First-principles data

| Formula | Symmetry | Case | Method | Formation energy per atom [eV/atom] | expt. |
|---|---|---|---|---|---|
| RbF3 | R-3m, No. 166 | - | HSE06 | -1.3 | - |
| Ca3NH | P3m1 | - | r²SCAN | -0.7 | - |
| NiCrS2 | R3m | - | r²SCAN | -0.7 | - |
| TbCo2B2 | I4/mmm | - | PBE | -0.6 | - |
| PbO | Pmn21, No. 31 | - | rev-vdW-DF2 | -1.2 | PbO (litharge, tetragonal, B10 type, P4/nmm): formation enthalpy = -219.2 kJ/mol (298 K) |
| SnTe2S6 | P-3, No. 147 | treated as non-magnetic | PBE | -0.1 | - |
| Rb3RhO4 | I4/mmm | - | r²SCAN | -1.2 | - |
| CsCaBr2Cl | P4/mmm | - | r2SCAN+rVV10 | -2.4 | - |